First-principles data

Q: What does PBE0-D3(BJ) on r2SCAN+rVV10 geometries give for the reaction Si-Si + HBr → Si-Br + H-Si of one molecule with one Si-Si bond in SiOₓ (amorphous, x = 1.75, cell formula Si₄₀O₇₀) (selected typical bond: 2.32 Å, target Si coordination: 3 O and 1 Si, leaving Si coordination: 2 O and 2 Si, angles to the bond at the leaving atom: 106°, 106°, 117°) (remark: not checked against measurements; the glass is a bond-switching model)?
A: The energy of the pre-reaction complex relative to the gas-phase molecule and the bare glass is 1.70 eV.

Task: estimate the r2SCAN on r2SCAN+rVV10 geometries result for the reaction Si-O + HCl → Si-Cl + H-O of one molecule with one Si-O bond in amorphous Si4O5N2 (at one 1.64 Å bond picked as typical, with the attacked Si bonded to 3 O and 1 N, and the leaving O to 2 Si at an angle of 117° to the bond) (remark: not checked against measurements; a learned potential made the glass).
Answer: energy of the pre-reaction complex relative to the gas-phase molecule and the bare glass 1.18 eV

Task: estimate the PBE0-D3(BJ) on r2SCAN+rVV10 geometries result for the reaction Si-O + HBr → Si-Br + H-O of one molecule with one Si-O bond in amorphous SiO₂ (OH/Si = 1/6, modeled as Si₃₆O₇₅H₆) (single typical site: bond length 1.61 Å, Si under attack with 4 O neighbors, departing O with 2 Si neighbors and a bond angle of 156°) (remark: not checked against measurements; the glass is a bond-switching model).
Answer: energy of the pre-reaction complex relative to the gas-phase molecule and the bare glass -0.07 eV

Q: What does r2SCAN+rVV10 give for the reaction Ge-Se + H2S → Ge-SH + H-Se of one molecule with one Ge-Se bond in vitreous GeSe₂ (local geometry of one site selected for a low transition state: Ge–Se 2.4 Å, Ge–Se–Ge 81°, 4 Se nearest neighbours at the attacked Ge, 2 Ge at the leaving Se) (remark: not checked against measurements; a learned potential made the glass)?
A: The energy of the pre-reaction complex relative to the gas-phase molecule and the bare glass is -0.43 eV.

Q: What does r2SCAN on r2SCAN+rVV10 geometries give for the reaction Sn-O + H2O → Sn-OH + H-O of one molecule with one Sn-O bond in vitreous SnO₂ (a single typical 2.22 Å bond between the attacked Sn (bound to 7 O) and the leaving O (bound to 3 Sn, angles to the bond 113° and 139°)) (remark: not checked against measurements; a learned potential made the glass; other bonds change too; the search is unsure in glasses with a metal)?
A: The energy of the pre-reaction complex relative to the gas-phase molecule and the bare glass is 0.89 eV.

Task: estimate the r2SCAN+rVV10 result for the reaction Ge-Se + H2 → Ge-H + H-Se of one molecule with one Ge-Se bond in amorphous GeSe (at one 2.52 Å bond picked as typical, with the attacked Ge bonded to 3 Se, and the leaving Se to 2 Ge at an angle of 109° to the bond) (remark: not checked against measurements; a learned potential made the glass; includes a lasting rearrangement of the glass).
Answer: energy of the pre-reaction complex relative to the gas-phase molecule and the bare glass 0.23 eV

Task: estimate the PBE0-D3(BJ) on r2SCAN+rVV10 geometries result for the reaction Si-Si + NH3 → Si-NH2 + H-Si of one molecule with one Si-Si bond in Si-rich a-SiN:H with 13 at.% H (Si₅₂N₅₆H₁₆ model) (one bond (d = 2.37 Å) picked for its low-lying product, attacked Si with 3 N and 1 Si neighbours, leaving Si with 3 N and 1 Si neighbours at 98°, 98°, 117° to the bond) (remark: not checked against measurements; the glass is a bond-switching model; other bonds change too).
Answer: energy of the pre-reaction complex relative to the gas-phase molecule and the bare glass 1.00 eV

Q: What does r2SCAN on r2SCAN+rVV10 geometries give for the reaction B-O + HBr → B-Br + H-O of one molecule with one B-O bond in BPSG (Si₂₈B₆P₄O₇₅ model, Si:B:P = 14:3:2) (one representative 1.38 Å B–O bond in a 142° B–O–P linkage, with 3 O ligands on the attacked B and 1 B and 1 P on the leaving O) (remark: not checked against measurements; the glass is a bond-switching model)?
A: The energy of the pre-reaction complex relative to the gas-phase molecule and the bare glass is 0.30 eV.

Task: estimate the r2SCAN on r2SCAN+rVV10 geometries result for the reaction Si-O + HBr → Si-Br + H-O of one molecule with one Si-O bond in SiO₂ glass of ordinary density modelled by the bond-switching method (single typical site: bond length 1.6 Å, Si under attack with 4 O neighbors, departing O with 2 Si neighbors and a bond angle of 147°) (remark: not checked against measurements; the glass is a bond-switching model).
Answer: energy of the pre-reaction complex relative to the gas-phase molecule and the bare glass 0.36 eV

Task: estimate the r2SCAN on r2SCAN+rVV10 geometries result for the reaction Si-C + HBr → Si-Br + H-C of one molecule with one Si-C bond in organosilicate glass (SiCOH) with CH2 as a quarter of its bridges (modelled as Si32C16O48H32) (at one 1.85 Å bond picked as typical, with the attacked Si bonded to 2 O and 2 C, and the leaving C to 2 H and 2 Si at angles of 109°, 109° and 110° to the bond) (remark: not checked against measurements; the glass is a bond-switching model).
Answer: energy of the pre-reaction complex relative to the gas-phase molecule and the bare glass 0.55 eV

Task: estimate the PBE0-D3(BJ) on r2SCAN+rVV10 geometries result for the reaction As-Se + HF → As-F + H-Se of one molecule with one As-Se bond in vitreous As₂Se₃ (single typical site: bond length 2.41 Å, As under attack with 3 Se neighbors, departing Se with 2 As neighbors and a bond angle of 94°) (remark: not checked against measurements; a learned potential made the glass).
Answer: energy of the pre-reaction complex relative to the gas-phase molecule and the bare glass -0.36 eV

Task: estimate the PBE0-D3(BJ) on r2SCAN+rVV10 geometries result for the reaction Ti-O + CH3OH → Ti-OCH3 + H-O of one molecule with one Ti-O bond in vitreous TiO₂ (scissile bond of 1.93 Å chosen to give a low-energy product, attacked Ti center 5-fold coordinated by O, departing O 2-fold by Ti with a bond angle of 155°) (remark: not checked against measurements; a learned potential made the glass; other bonds change too; the search is unsure in glasses with a metal; includes a lasting rearrangement of the glass).
Answer: energy of the pre-reaction complex relative to the gas-phase molecule and the bare glass -0.22 eV

Task: estimate the r2SCAN+rVV10 result for the reaction Si-O + NH3 → Si-NH2 + H-O of one molecule with one Si-O bond in vitreous La₂Si₂O₇ (at one typical 1.61 Å bond of the attacked SiO4 unit, leaving O shared by 1 Si and 2 La, its other bonds at 95° and 139° to this one) (remark: not checked against measurements; a learned potential made the glass; other bonds change too; the search is unsure in glasses with a metal).
Answer: energy of the pre-reaction complex relative to the gas-phase molecule and the bare glass 0.07 eV

Task: estimate the r2SCAN+rVV10 result for the reaction Si-F + H2S → Si-SH + HF of one molecule with one Si-F bond in fluorosilicate glass (SiOF) with 7% F (modelled as Si36F8O68) (at one 1.58 Å bond picked as typical, with the attacked Si bonded to F at 1.58, O at 1.60, O at 1.62 and O at 1.62 Å, and the leaving F to 1 Si) (remark: not checked against measurements; the glass is a bond-switching model).
Answer: energy of the pre-reaction complex relative to the gas-phase molecule and the bare glass -0.45 eV

Q: What does PBE0-D3(BJ) on r2SCAN+rVV10 geometries give for the reaction Si-Si + CH3OH → Si-OCH3 + H-Si of one molecule with one Si-Si bond in hydrogenated amorphous silicon carbide (SiC:H) with 42% H (modelled as Si40C44H60) (at one 2.47 Å bond picked as typical, with the attacked Si bonded to 3 C and 1 Si, and the leaving Si to 3 C and 1 Si at angles of 101°, 110° and 119° to the bond) (remark: not checked against measurements; the glass is a bond-switching model)?
A: The energy of the pre-reaction complex relative to the gas-phase molecule and the bare glass is 1.82 eV.

Task: estimate the r2SCAN+rVV10 result for the reaction Ga-O + NH3 → Ga-NH2 + H-O of one molecule with one Ga-O bond in vitreous Ga₂O₃ (a single typical 1.88 Å bond between the attacked Ga (bound to 4 O) and the leaving O (bound to 3 Ga, angles to the bond 123° and 136°)) (remark: not checked against measurements; a learned potential made the glass; other bonds change too; the search is unsure in glasses with a metal).
Answer: energy of the pre-reaction complex relative to the gas-phase molecule and the bare glass 0.47 eV

Q: What does r2SCAN on r2SCAN+rVV10 geometries give for the reaction Hf-O + CH3OH → Hf-OCH3 + H-O of one molecule with one Hf-O bond in vitreous HfSiO₄ (one typical reaction site, bond length 2.19 Å, first shell of the attacked Hf: 7 O, of the leaving O: 1 Si and 2 Hf at 87° and 136° to the bond) (remark: not checked against measurements; a learned potential made the glass; other bonds change too; the search is unsure in glasses with a metal)?
A: The energy of the pre-reaction complex relative to the gas-phase molecule and the bare glass is -0.66 eV.

Q: What does r2SCAN on r2SCAN+rVV10 geometries give for the reaction Si-O + H2S → Si-SH + H-O of one molecule with one Si-O bond in Si₂₂C₂₂O₃₃H₆₆ supercell representing low-k OSG (SiCOH) with one terminal methyl per Si (scission of a representative 1.63 Å bond, with 3 O and 1 C around the attacked silicon and 2 Si subtending 133° at the leaving oxygen) (remark: not checked against measurements; the glass is a bond-switching model)?
A: The energy of the pre-reaction complex relative to the gas-phase molecule and the bare glass is 0.28 eV.

Q: What does r2SCAN+rVV10 give for the reaction W-O + NH3 → W-NH2 + H-O of one molecule with one W-O bond in amorphous WO3 (at one 1.93 Å bond picked as typical, with the attacked W bonded to 6 O, and the leaving O to 2 W at an angle of 109° to the bond) (remark: not checked against measurements; a learned potential made the glass; its cells are open ones, with large voids; the search is unsure in glasses with a metal)?
A: The energy of the pre-reaction complex relative to the gas-phase molecule and the bare glass is -0.85 eV.

Q: What does r2SCAN on r2SCAN+rVV10 geometries give for the reaction Sr-O + NH3 → Sr-NH2 + H-O of one molecule with one Sr-O bond in vitreous SrTiO₃ (attack at Sr in 8-fold O coordination, breaking a typical 2.5 Å bond to O, which has 1 Ti and 3 Sr nearest neighbors and bond angles of 94°, 106° and 114° with that bond) (remark: not checked against measurements; a learned potential made the glass; other bonds change too; the search is unsure in glasses with a metal)?
A: The energy of the pre-reaction complex relative to the gas-phase molecule and the bare glass is 1.04 eV.

Task: estimate the r2SCAN+rVV10 result for the reaction Si-O + H2S → Si-SH + H-O of one molecule with one Si-O bond in porous carbon-doped oxide (SiCOH) with a methyl-to-silicon ratio of 2:3 (Si₂₇C₁₈O₄₅H₅₄ supercell) (at one Si–O–Si linkage of 144°, 1.63 Å breaking bond selected for a low-energy saddle point, target Si bonded to 3 O and 1 C, leaving O to 2 Si) (remark: not checked against measurements; the glass is a bond-switching model).
Answer: energy of the pre-reaction complex relative to the gas-phase molecule and the bare glass -0.26 eV

Q: What does rev-vdW-DF2 on r2SCAN+rVV10 geometries give for the reaction Ta-N + H2 → Ta-H + H-N of one molecule with one Ta-N bond in vitreous Ta₃N₅ (a single typical 2.18 Å bond between the attacked Ta (bound to 6 N) and the leaving N (bound to 3 Ta, angles to the bond 92° and 95°)) (remark: not checked against measurements; a learned potential made the glass; the search is unsure in glasses with a metal)?
A: The energy of the pre-reaction complex relative to the gas-phase molecule and the bare glass is 1.44 eV.

Q: What does r2SCAN on r2SCAN+rVV10 geometries give for the reaction Si-O + H2 → Si-H + H-O of one molecule with one Si-O bond in SiOₓ (amorphous, x = 1.5, cell formula Si₄₄O₆₆) (one bond picked for low TS energy, r = 1.66 Å, attacked Si coordination: 3 O + 1 Si, leaving O coordination: 2 Si, angle at leaving atom: 121°) (remark: not checked against measurements; the glass is a bond-switching model)?
A: The energy of the pre-reaction complex relative to the gas-phase molecule and the bare glass is 0.02 eV.

Q: What does r2SCAN+rVV10 give for the reaction Si-N + HBr → Si-Br + H-N of one molecule with one Si-N bond in amorphous SiOCN with 11% H (modelled as Si40O40N18C10H14) (at one 1.73 Å bond picked as typical, with the attacked Si bonded to 3 O and 1 N, and the leaving N to 3 Si at angles of 115° and 122° to the bond) (remark: not checked against measurements; the glass is a bond-switching model)?
A: The energy of the pre-reaction complex relative to the gas-phase molecule and the bare glass is -0.47 eV.